Computed values

crystal & symmetry & system & functional & DOS near E$_{F}$ (about ±0.2 eV) [states/eV per atom] & spin polarization near the Fermi level [%] & highest spin moment of any atom [μB] \\
\hline
TiFe$_{2}$Al$_{5}$ & I4/mmm & (100) surface, 7.8 Å film & HSE & 0.291 & -3.87 & 2.879 \\